We ran r2SCAN meta-GGA on an Y atom occupying a Zr lattice site (YZr) in zircon-type ZrSiO4 (charge state -1) (remark: such values missed their lab check; the frozen core may make Si's shifts 10 to 20% too large) and found that its initial-state Si 2p binding-energy shift from the perfect crystal (mean over 2 atoms 3.0 Å from the defect's centre) is -0.43 eV and its initial-state Si 2p binding-energy shift from the perfect crystal (one atom 3.7 Å from the defect's centre) is -0.40 eV. When a free-standing (010) film of 6 cation layers cut from antipolar orthorhombic (Pbca) HfO2 (indexed on a 10.0 × 5.2 × 5.0 Å cell, with 2 HF taken up on each face per 50 Å² cell) is calculated with LDA on r2SCAN+rVV10 geometries (remark: not checked against measurements; sensitive to the arrangement of H), the magnitude of the difference between its faces' vacuum levels is 0.01 eV. We ran r2SCAN+rVV10 on a bilayer of GaSe-type In2SeTe (Te-In-In-Se from the bottom) on GaSe-type In2SeTe (Se-In-In-Te from the bottom) with its upper layer shifted 5/12 of the cell's long diagonal from AbbA AccA stacking (sites lettered from the bottom, anions in capitals, AbbA BaaB is at 1/3) (remark: not checked against measurements) and found that its energy relative to AbbA BaaB stacking is 11.40 meV per unit cell and its interlayer spacing between the facing atomic planes is 3.512 Å. When one adsorbed Fe atom on the bare (110) surface of NiAl is calculated with transition-state theory on rev-vdW-DF2 with r2SCAN+rVV10's prefactor (remark: the same calculation in r2SCAN+rVV10 missed its lab check on barriers), the rate per path of hopping in the easiest direction (25 °C) is 29000 s⁻¹, the rate per path of hopping in the easiest direction (100 °C) is 1.2e+06 s⁻¹, the rate per path of hopping in the easiest direction (250 °C) is 8.8e+07 s⁻¹ and the rate per path of hopping in the easiest direction (400 °C) is 9.4e+08 s⁻¹. When F-43m GaAs containing 3.4×10²⁰ cm⁻³ of Ca_Ga defects (1.56% of Ga sites) (periodically repeated neutral dopants, lattice constants fixed at the undoped r2SCAN values, no SOC) is calculated with r2SCAN meta-GGA (remark: the same calculation in HSE06 missed its lab check), the theoretical change in the band gap (undoped host with as many holes in jellium) is 0.003 eV, the rise of the absorption edge (undoped host with as many holes in jellium) is 0.287 eV, the optical effective mass (undoped host with as many holes in jellium) is 0.397 m_e and the unscreened plasma energy (undoped host with as many holes in jellium) is 1.09 eV. We ran r2SCAN+rVV10 on the band of the antisymmetric N-C stretch of CH3 bonded to N (mixed with the rock of CH3 bonded to N; one mode per cell) at the reacting site before the step SiMe3* → SiMe2* + Me* (earlier: SiMe3(NMe2) dissociates at its bond to NMe2) on bare (0001)-oriented Ru (cell covering 1.0 square nanometres) and found that its mean length of the stretching bonds is 1.462 Å, its Cartesian force constant between the bond's two atoms (along the bond) is 18.5 eV/Å² and its share of the named motion in the band is 65 %. When an In–N defect pair (InGe–NGe) in diamond-cubic Ge (space group Fd-3m, no. 227) (spin-polarized, total moment 0 μB at charge state 0 and 1 μB at charge state -1) is calculated with HSE06 hybrid DFT (remark: depends on the cell's size), the transition level above valence band (0/-1) is 0.67 eV and the transition level below conduction band (0/-1) is 0.12 eV. When a Ti atom (bonded to 2 N at 1.86 Å and 2 O at 1.87 Å; 1.8 Å from the defect's centre; 0.9 Å outside the electrode's outer plane) at a Ti vacancy (in the electrode's outer plane) in a stack of metal-insulator-metal stack of monoclinic (010) HfO2 with (001) TiN electrodes and an additional oxygen dose of 3.7 × 10¹⁴ atoms/cm² is calculated with r2SCAN meta-GGA (remark: one small model of the interface; includes a wider rearrangement of the stack; atoms move off their sites), the Bader charge of Ti (ground state) is 2.14 e. We ran HSE06 hybrid DFT on Ga replacing Hf near the interface of an amorphous HfO2 layer on amorphous In3GaZn2O8 (a-HfO2 side, 1.4 Å from interface 1, site with 6 O nearest neighbors) (remark: one site in one model) and found that its net spin moment (charge state 0) is 1 μB, its length of the Ga atom's shortest bond, to O (charge state 0) is 1.869 Å, its intrinsic atomic orbital (IAO) charge of the Ga atom (charge state 0) is 1.06 e and its largest Hirshfeld spin of one atom, on O (charge state 0) is 0.85 μB. We ran HSE06-D3(BJ)//r2SCAN+rVV10 on the ligand transfer F* + AlCl(CH3)2 → Cl* + AlF(CH3)2, which hands Cl to a top Zr atom (originally bonded to 6 F) on amorphous form of ZrF4 (simulation cell with a 1.39 nm² cross-section parallel to the surface) (remark: not checked against measurements; one site of one small amorphous model) and found that its energy of the most strongly bound state found (relative to the separated reactants) is -1.76 eV and its reaction energy (from the most strongly bound state found to the separated products) is 1.79 eV. When a C dangling bond (backed by three Si) with added Cl near the interface of SiO2 on the polar faces of 4H-SiC (0.9 Å into the 4H-SiC from interface 2, the C face, (000-1), of 4H-SiC against SiO2) is calculated with r2SCAN meta-GGA (remark: one site in one model; the site was built around H, so may be tight; a lower structure may be missing; not checked against measurements), the passivation reaction energy (negative if exothermic) exchanging atoms with Cl2 molecules (Fermi level at mid-gap of 4H-SiC) is 0.58 eV and the passivation reaction energy (negative if exothermic) from HCl, releasing 1/2 H2 (Fermi level at mid-gap of 4H-SiC) is 1.55 eV. When the polar o-phase of ZrO2 (Pca2₁) (epitaxially strained to the (101) plane of the polar phase at 0% biaxial strain, in its own lowest-energy orientation) is calculated with HSE06 on r2SCAN+rVV10 geometries (remark: not checked against measurements), the theoretical band gap is 5.52 eV. When the intermediate in the aqueous cleavage of the Si-O bond of Si(OH)3-OTi(OH)3 (a cluster model of a silicate of Ti) by H3PO4 (3 further explicit waters, etchant at 1 mol/L, associative path; at this point: adduct) is calculated with B3LYP-D4/C-PCM, the Si-O distance (bond to the leaving group) is 1.669 Å. We ran PBEsol ΔSCF on r2SCAN+rVV10 geometries on an O atom (in a molecule with no bond to the surface; bonded to C and Si; accepting an H bond from O; one of 3 alike) of intact adsorbed SiPh(OMe)3 on hydroxylated α-Al2O3(0001), with 15.3 bridging OH per nm² (coverage 0.73 per nm²) (remark: not checked against measurements) and found that its core-level O 1s binding-energy shift (relative to O bonded to C and Si in gaseous SiPh(OMe)3) is -0.38 eV. When an ordered monolayer of the thiol C18H38S (R-SH → RS* + ½ H2, R = octadecyl) on Cu(110) (clean surface) is calculated with BEEF-vdW on rev-vdW-DF2 geometries (remark: not checked against measurements; without the metal adatoms that real thiolates bind; a thicker slab binds a little more weakly; a small difference, which magnifies errors), the reaction energy per added molecule (on going from 3.72 to 4.46 per nm², negative if favourable) is -0.6 eV and the reaction energy per added molecule (on going from 4.46 to 5.58 per nm², negative if favourable) is -1.4 eV. When the recoil ejection of TiH from the surface of (100)-oriented TiN with 5.6 × 10¹⁴ hydrogen atoms/cm² added to its bare surface (kick along the outward surface normal applied to TiH as a unit, 4 Ti-N and 1 Ti-H surface bonds, Ti 2.19 Å beneath the topmost atom, 0.71 nm² supercell, T = 0 K) is calculated with r2SCAN molecular dynamics (remark: not checked against measurements), the outward kinetic energy left to the TiH once it has escaped (estimated after a recoil of 8.847 eV) is 0.49 eV and the outward kinetic energy left to the TiH once it has escaped (estimated after a recoil of 11.22 eV) is 2.90 eV. When substitutional V on the Zr site at a prismatic ⟨a⟩ edge dislocation in hexagonal Zr (space group P6_3/mmc, no. 194) (1/3⟨11-20⟩(1-100) slip system, line direction ξ = [0001], 1 defect per 10.2 Å of line length) is calculated with GGA-PBEsol, the distance from V to its nearest atom (at the core) is 2.74 Å, the Löwdin charge of V (at the core) is 0.30 e, the distance of its best site from the core's centre is 1.9 Å and the excess Voronoi volume of its best site in the clean core is -4.2 %. When a Rh atom occupying a Si lattice site (RhSi) in 4H-SiC (4H polytype, charge -2, spin 3/2, on the hexagonal site of Si, about C3v symmetry, nucleus: Rh with 4 C at 2.07 to 2.09 Å, part of the defect and with the most spin) is calculated with HSE06 hybrid DFT, the net spin on the atom (in its Voronoi cell) is 1.473 electrons, the net s spin on the atom (in its PAW sphere) is 0.004 electrons, the net p spin on the atom (in its PAW sphere) is 0.116 electrons and the net d spin on the atom (in its PAW sphere) is 1.131 electrons. We ran transition-state theory on rev-vdW-DF2//r2SCAN+rVV10 on the etch step (*N)3SiF + HCl(g) → (*N)2SiClF + *NH (HCl breaking the Si-N back bond) on amorphous Si3N4 with 4.3 NH2 and 4.3 NH per nm² (at the Si that starts bonded to F at 1.61, N at 1.74, N at 1.74 and N at 1.75 Å, whose 1.74 Å bond breaks, 1.16 nm² cell) (remark: r2SCAN+rVV10 missed its lab check on barriers; a higher saddle may lie on the way; a proton is already shared or passed in the adsorbed state; its edge-sharing tetrahedra may be unusually reactive; one patch of a glass that a learned potential made; one site of one small amorphous model; the saddle covers only a later part of the step; the surface is metastable, as it has a lower form) and found that its log10 of the rate constant of crossing the barrier in s⁻¹ (from the adsorbed state, 25 °C) is -24.2, its log10 of the rate constant of crossing the barrier in s⁻¹ (from the adsorbed state, 250 °C) is -8.4 and its log10 of the rate constant of crossing the barrier in s⁻¹ (from the adsorbed state, 600 °C) is 0.1. We ran PBEsol ΔSCF on HSE06 geometries on an Al atom (bonded to 4 O at 1.72 to 2.08 Å; 1.8 Å from the defect's centre; 1.6 Å into the amorphous Al2O3 from the interface) at an O vacancy (charge 0; 2.0 Å into the amorphous Al2O3 from the interface) in a stack of a-ZrO2 on a-Al2O3 (remark: atoms' shifts narrowly missed their lab check; one small model of the interface; the frozen core made Al's shifts 12% off in test molecules) and found that its core-level Al 2p binding-energy shift (relative to the same atom without the defect) is -0.68 eV, its initial-state part of the Al 2p shift (relative to the same atom without the defect) is -0.24 eV and its final-state (screening) part of the Al 2p shift (relative to the same atom without the defect) is -0.44 eV. When the reaction Ge-S + HBr → Ge-Br + H-S of one molecule with one Ge-S bond in amorphous GeS2 (at one 2.22 Å bond picked as typical, with the attacked Ge bonded to 4 S, and the leaving S to 2 Ge at an angle of 106° to the bond) is calculated with r2SCAN+rVV10 (remark: a learned potential made the glass), the zero-point correction to the energy of the molecule beside the bond before it reacts (relative to the free gas and the empty glass) is 0.04 eV and the zero-point correction to the reaction energy (from the free gas and the empty glass) is 0.07 eV. We ran r2SCAN+rVV10 on rock salt AlN with Ca on 8.33% of the cation sites and Sn on 8.33% of the cation sites (stress-free, one quasi-random Al40Ca4Sn4N48 cell) (remark: not checked against measurements) and found that its lattice constant a is 4.170 Å. When Ag on the Co site at the CSL interface between Si-terminated CoSi2(111) and Ta-terminated TaN(0001) in the WC structure (one solute atom per 0.86 nm², with TaN strained -2.2% and -2.2% to fit a 7:12 surface-cell match at 10.9° rotation) is calculated with GGA-PBEsol (remark: not checked against measurements; an idealized interface, with no sites tried inside the TaN), the segregation energy from a substitutional site in bulk CoSi2 (negative if bound) (most stable site) is -0.67 eV. We ran r2SCAN+rVV10 on one CO molecule on an unsupported monolayer of h-BN perforated by an 16-atom pore with the four-ring pyrene geometry and 10 singly H-capped rim atoms (physisorbed on the upper side of the relaxed defect, whose two faces are inequivalent) and found that its height of its centre of mass above the sheet's mid-plane is 0.83 Å, its lateral distance of its centre of mass from the defect's centre is 0.80 Å, its angle between the line from the molecule's O to its C and the normal that points away from the sheet is 127 degrees, its Bader charge of the molecule is 0.00 e, its shortest distance from the molecule's C to the sheet's H is 2.65 Å and its shortest distance from the molecule's O to the sheet's H is 2.57 Å.